DFT results

hydroxylated α-cristobalite SiO2(101) (single silanols, 4.9 OH/nm²), O atom (in C5H14OSbSiTe; bonded to C and Sb; accepting an H bond from O) of the adsorbed product of the step O-Sb(OEt)2* + Te(SiMe3)2 → O-Sb(OEt)(Te(SiMe3))* + SiMe3(OEt) (earlier: Sb(OEt)3 binds at O-H and loses OEt as EtOH), coverage 0.61 per nm²; HSE06 ΔSCF on r²SCAN+rVV10 geometries (remark: its lab check passed, but had no case like this; the product may have lower forms; less sure, as electrons probably drifted into a level that the hole pulls down); O 1s core-level binding energy (CLBE, from the surface's pre-adsorption vacuum level, aligned to one measured peak) 537.12 eV; O 1s binding energy shift relative to the substrate peak -0.84 eV
amorphous HfO2 with 6.7 OH per nm², surface O atom (bonded to Hf, and to Al of the adsorbate; 1.3 Å below the adsorbate-free surface's top heavy atom) beside the adsorbed product of the step O-H* + AlCl3 → O-AlCl2* + HCl, coverage 0.84 per nm²; HSE06 ΔSCF on r²SCAN+rVV10 geometries (remark: its lab check passed, but had no case like this; one small patch, and a learned potential made the glass; the product may have lower forms); O 1s core-level binding energy (CLBE, from the surface's pre-adsorption vacuum level, aligned to one measured peak) 534.11 eV; O 1s binding energy shift relative to the substrate peak -0.24 eV
hydroxylated wurtzite ZnO(0001) (5.6 bridging OH/nm²), surface O atom (bonded to H and 2 Zn; donating an H bond to O; 0.2 Å above the adsorbate-free surface's top heavy atom) beside reacted iPrOH (split into C3H7O (on Zn) and H (on O)), coverage 0.92 per nm²; r²SCAN ΔSCF on r²SCAN+rVV10 geometries (remark: the slab has an unscreened polarization field; the slab's own field lowers the top's lines by roughly 0.2 eV against the substrate's; other products may be lower); O 1s core-level binding energy (CLBE, from the surface's pre-adsorption vacuum level, aligned to one measured peak) 533.45 eV; O 1s binding energy shift relative to the substrate peak 0.17 eV; O 1s initial-state shift vs. the substrate line -0.68 eV
(0001)-oriented α-Al2O3 with its surface hydroxylated to 15.3 bridging OH per nm², surface O atom (bonded to H and 2 Al, and to Al of the adsorbate; 0.1 Å above the adsorbate-free surface's top heavy atom) beside the adsorbed product of the step (O)2AlCl* + H2O → (O)2Al(OH)* + HCl (earlier: AlCl3 monomer binds at O-H and loses Cl as HCl, then the grafted group loses Cl as HCl to another O-H), coverage 0.73 per nm²; PBEsol ΔSCF on r²SCAN+rVV10 geometries (remark: its lab check passed, but had no case like this; the product may have lower forms); O 1s core-level binding energy (CLBE, from the surface's pre-adsorption vacuum level, aligned to one measured peak) 537.00 eV; O 1s binding energy shift relative to the substrate peak 2.66 eV